Task: estimate the PBEsol on HSE06 geometries result for Cr on the Hf site in monoclinic hafnia (P21/c) (charge +1, spin 1/2, about C1 symmetry, nucleus: Hf with 7 O at 2.02 to 2.25 Å, 3.1 Å from the atom with the most spin) (remark: hardly checked against measurements for such a metal; the isotropic part lacks core polarization).
Answer: isotropic hyperfine coupling constant of ¹⁷⁷Hf 38.1 MHz and axial part (A∥ − A_iso)/2 of the ¹⁷⁷Hf hyperfine tensor 2.30 MHz

Q: What does DD-PBE0 on HSE06 geometries give for a zirconium–oxygen divacancy in ordered Hf0.5Zr0.5O2 (Pc) (polar orthorhombic phase, Hf and Zr in alternate (001) planes, charge -1, spin 1/2, on the O site with 1 Hf and 2 Zr at a mean 2.11 Å, about C1 symmetry, nucleus: Hf with 7 O at 2.04 to 2.26 Å, 2.09 Å from the atom with the most spin) (remark: this charge is never the stable one; the isotropic part lacks core polarization)?
A: The isotropic hyperfine coupling constant of ¹⁷⁷Hf is -21.7 MHz and the axial part (A∥ − A_iso)/2 of the ¹⁷⁷Hf hyperfine tensor is 0.52 MHz.

Task: estimate the HSE06 hybrid DFT result for interstitial H in HfSiO4 (I41/amd) (charge 0, spin 1/2, about C2 symmetry, nucleus: Hf with 8 O at 2.11 to 2.26 Å, 4.14 Å from the atom with the most spin, mean of 2 alike) (remark: this charge is never the stable one; the isotropic part lacks core polarization).
Answer: isotropic hyperfine coupling constant of ¹⁷⁷Hf 12.6 MHz and axial part (A∥ − A_iso)/2 of the ¹⁷⁷Hf hyperfine tensor 1.03 MHz